- MgCu2Cl4 (P-42m, no. 111): DFT (PBEsol) lowest optical phonon at the zone centre (negative if imaginary) 43.08 cm⁻¹, mean electronic relative permittivity 3.721, long-wavelength refractive index (mean over directions) 1.929, birefringence (extraordinary less ordinary index) -0.062
- AlGa3N3P (P3m1, no. 156): DFT (PBEsol) lowest optical phonon at the zone centre (negative if imaginary) 80.94 cm⁻¹
- GaInS3 (Cmc2_1, no. 36), -2% [100] uniaxial strain: HSE06+D3(BJ) lowest optical phonon at the zone centre (negative if imaginary) 43.74 cm⁻¹
- SnLiAs (R-3m, no. 166): rev-vdW-DF2 lowest optical phonon at the zone centre (negative if imaginary) 52.73 cm⁻¹
- HgSbP (Cm, no. 8), under uniaxial strain of +1.6% in the [010] direction, other dimensions fixed: r2SCAN+D3(BJ) lowest optical phonon at the zone centre (negative if imaginary) 24.95 cm⁻¹
- ordered Cd0.5Zn0.5Se (P3m1, no. 156): r2SCAN meta-GGA lowest optical phonon at the zone centre (negative if imaginary) 23.33 cm⁻¹, mean lattice thermal conductivity at 300 K 4.449 W/(m K), lattice thermal conductivity across the c axis at 300 K 5.000 W/(m K), mean lattice thermal conductivity at 300 K with a single isotope of each element 4.561 W/(m K)
- Ga3InBAs5 (R3m, no. 160): MACE-MPA-0 (machine-learned potential) lowest optical phonon at the zone centre (negative if imaginary) 35.91 cm⁻¹
- AuLu3O6 (P-1, no. 2): r2SCAN meta-GGA lowest optical phonon at the zone centre (negative if imaginary) 87.11 cm⁻¹
- BiIn2Ni4Ti4Sb (I-4, no. 82): HSEsol lowest optical phonon at the zone centre (negative if imaginary) 94.29 cm⁻¹
- ordered Ba0.5Ca0.5ZnIn (P-3m1, no. 164): PET-OMat-S (machine-learned potential) lowest optical phonon at the zone centre (negative if imaginary) 55.93 cm⁻¹
- B2NP (P3m1): DFT-LDA lowest optical phonon at the zone centre (negative if imaginary) 271.5 cm⁻¹
- TaFe2Ge (Fm-3m, no. 225): DFT (PBEsol) lowest optical phonon at the zone centre (negative if imaginary) 183.0 cm⁻¹